formula; space group; theory; theoretical bandgap [eV]
SrUO₂(TeO₃)₂; C2/m; HSE06; 4.14
InF; Aem2; r2SCAN+rVV10; 1.35
La₆As₂Te₃S; C2/m; HSE06; 0.00
AgPdO₂; P2/m; HSE06; 1.23
FeRh6Pt2; P42/mnm; HSE06; 0.00
Rb₂Pt₃NpS₆; Fmmm; HSE06; 2.06
MgTa₃Fe₈; P3m1; r2SCAN; 0.00
K₂TiSnO₄; Pmmn; HSE06; 3.65